According to DFT (PBEsol), Lu2CuO4 (I4/mmm) has a ΔHf of -2.72 eV/atom. According to DFT (r2SCAN), SnGa2GeP4 (Fmm2, #42) has a ΔHf of -0.11 eV/atom. According to DFT (PBEsol), CeSn (P63/mmc) has a ΔHf of -0.24 eV/atom. According to LAK, O3-NaCoO2 (remark: doubtful: it includes the strain energy of another functional's geometry) has a ΔHf of -1.73 eV/atom. At the DFT (PBEsol) level, NaAuH2S2 (Pm, #6) shows a ΔHf of -0.33 eV/atom. At the hybrid DFT (HSE06) level, Cd2Zn3S2Se3 (Imm2, #44) shows a ΔHf of -0.84 eV/atom. At the PET-MAD-S 1.6+D3(BJ) (machine-learned potential) level, Cs4MgCdPb2 (C2/m, #12) shows a ΔHf of -0.24 eV/atom. At the hybrid DFT (HSE06) level, W2CoNi2Si4 (P3m1) shows a ΔHf of 0.06 eV/atom.